| formula | case | method | remark | result |
|---|---|---|---|---|
| amorphous WO3 with 4.1 OH per nm² (a model of tungsten's native oxide) | reaction O-H* + Mo(C6H6)2 → O-Mo(C6H6)(C6H6·H)*, 1.46 nm² cell | r²SCAN+rVV10 | not checked against measurements; a structure isn't fully relaxed; one patch of a glass that a learned potential made | reaction energy before product desorption, relative to the separated reactants -1.10 eV |
| AlCl3 adsorbed on the hydroxylated monoclinic HfO2 (001) surface (7.6 bridging OH/nm²) | intact molecule, surface coverage 0.95 nm^-2 | HSE06-D3//r²SCAN+rVV10 | not checked against measurements; at best metastable, as a reacted form is lower in r2SCAN+rVV10 | adsorption energy relative to ½ Al2Cl6 -2.29 eV |
| amorphous In-Ga-Zn oxide (In:Ga:Zn = 3:2:1) | Ga atom (bonded to 4 O; 3.47 Å from the defect) at interstitial H (charge -1; as a hydroxyl; nearest metals Zn at 2.3 Å, Ga at 2.5 Å, In at 2.7 Å, In at 2.7 Å and In at 2.7 Å) | DFT (r2SCAN) | such values missed their lab check; a learned potential made the glass; it may ionize in a larger cell; metals trap two of the electrons, and in HSE06 such forms are almost never as stable as charge +1; includes a lasting rearrangement of the glass | C_Q (e²qQ/h) of ⁷¹Ga -15.3 MHz; η_Q 0.75 |
| H interstitial in 1:1:4 (In:Ga:Zn) amorphous In-Ga-Zn oxide | charge -1, with H bonded to Zn at 1.86 Å, In at 1.91 Å, Zn at 2.17 Å, and 2.52 Å from the nearest O | DFT (r2SCAN) | a learned potential made the glass; this method's wavenumbers just missed their lab check | highest H vibrational frequency in the harmonic approximation 1274 cm-1; Bader atomic charge of H -0.47 e |
| amorphous InGaZnO4 of low density (5.53 g/cm³) | O atom (neighbours Ga at 1.83 Å (which has 4 O), In at 2.10 Å (3 O), In at 2.23 Å (6 O); 4.22 Å from the defect) at an O vacancy holding one H (charge 0; as H on metal; the missing O was bonded to 2 In and 1 Zn; nearest metals Zn at 1.9 Å, In at 2.2 Å, In at 2.2 Å, In at 3.2 Å and Zn at 3.2 Å) | LAK on r²SCAN geometries | a learned potential made the glass; it may ionize in a larger cell; this form is never the stable one in HSE06 | l = 0 component of the spin population in the atom's PAW augmentation sphere 0.008 electrons; on-site p spin magnetisation within the PAW radius 0.062 electrons |
| one K atom on free-standing monolayer h-BN with a single B vacancy | - | RPBE on r²SCAN+rVV10 geometries | the same calculation in r2SCAN+rVV10 missed its lab check | maximum binding energy over all sites, relative to the free atom (positive = bound) 3.76 eV; E_TS − E_free atom for penetration through the sheet 1.68 eV; energy relative to an adatom on the pristine sheet at its deepest site -3.84 eV; ΔE_TS for passing through the sheet (ref. adatom on pristine sheet) 1.60 eV |
| amorphous C96H54 (a-C:H, [H] = 36 at.%) | one H2O molecule, energetically preferred site in one glass model, centered 2.59 Å from the nearest atom of the unperturbed network, closest approach H–H at 2.25 Å | r²SCAN on r²SCAN+rVV10 geometries | not checked against measurements; the glass is a bond-switching model; for the intact gas, which may also react with the glass | energy of solution from the gas phase (negative if energetically favourable) -0.34 eV |
| gaseous Hf(NMe2)(NEtMe) | name: (dimethylamido)(ethylmethylamido)hafnium | ωB97M-V//ωB97X-D3(BJ) | not checked against measurements | adiabatic electron affinity 0.01 eV |
| amorphous In-Ga-Zn oxide (In:Ga:Zn = 1:3:6) | O atom (bonded to 1 In and 3 Zn; 3.41 Å from the defect) at an O vacancy holding one H (charge +1; as H on metal; the missing O was bonded to 2 Ga and 2 Zn; nearest metals Ga at 1.9 Å, Zn at 2.1 Å, Zn at 2.5 Å, Ga at 3.0 Å and Zn at 3.1 Å) | DFT (r2SCAN) | not checked against measurements; a learned potential made the glass; without the cell's charged background, about 0.2 eV higher per unit of positive charge; with the core hole its sign may differ | initial-state chemical shift of the O 1s binding energy from its mean in the defect-free film -0.38 eV; initial-state chemical shift of the O 1s XPS binding energy from the same atom's defect-free value -0.16 eV |
| gas-phase TS connecting the reactants SiCl(CH3)3 and cyclo[OSiH2OSiH2OSiH2] with the product Si(CH3)3(OSiH2OSiH2OSiH2Cl) | singlet path; second reactant: a molecular model of a siloxane ring of three Si; surface modeled: silica | ωB97X-D3(BJ) | - | imaginary frequency magnitude 150 cm-1; net Hirshfeld charge on the first reactant moiety -0.06 e |
| β-Si3N4(0001) with 6.0 NH2 and 6.0 NH per nm² | gain peak (mostly the symmetric N-H stretch of weakly hydrogen-bonded NH2 bonded to Si) in the infrared difference spectrum (after less before, reacting groups only, field normal to the surface, 20 cm-1 line width) of the step N-H* + SiMe3Cl → N-SiMe3* + HCl, 1.5 nm² cell | r²SCAN+rVV10 | not checked against measurements; the product may have lower forms | height-matched single-line IR intensity gained per simulation cell 1.3 km/mol |
| the reaction AlI* → Al* + I* on Al/Ni-terminated NiAl(110) | - | RPBE//rev-vdW-DF2 | - | activation energy from the adsorbed reactant 0.96 eV; apparent activation energy relative to the gas-phase reactant -1.09 eV |